{"formula": "orthorhombic BiGaOSc₄", "sg": "Cmcm, orthorhombic", "xc": "DFT-r2SCAN", "volume [Å³/atom]": 19.8}